Computed values

- monoclinic PtPdZnSi2 (space group C2): optB86b-vdW calculated band-gap energy 0.0 eV
- MoNi2Al (space group P4/mmm), +3% shear strain between [110] and [001]: PET-OMat-S (machine-learned potential) (remark: without LO-TO splitting) highest phonon wavenumber at q = 0 (without LO–TO splitting) 330 cm-1
- tetragonal Y4NS3 (space group I4/mmm): PET-MAD-S 1.6 (machine-learned potential) atomic volume 20 Å³ per atom
- tetragonal TlAgGeSe4 (space group I-4): r2SCAN meta-GGA ρ 6.134 g/cc, average nearest-neighbor distance ⟨d_NN⟩ 2.466 Å, a-axis lattice constant 5.810 Å, unit-cell edge length c 11.24 Å, mean distance between the thallium site and the 4 closest atoms 2.702 Å
- cubic CaO2 (space group Pa-3): SevenNet-0 (machine-learned potential) (remark: without LO-TO splitting) highest phonon wavenumber at q = 0 (without LO–TO splitting) 893 cm-1
- monoclinic VNO (space group P21/c), in the unit cell of NbNO: B3PW91 calculated lowest direct band-gap energy E_dir 1.923 eV
- monoclinic Zn4BeSe2Te3 (space group Cm), external pressure of 3 GPa: PBEsol+U calculated band-gap energy 1.5 eV
- orthorhombic CuNiRuTa (space group Pmmm), (001) in-plane biaxial strain of -2.4%: HISS calculated band-gap energy 0.0 eV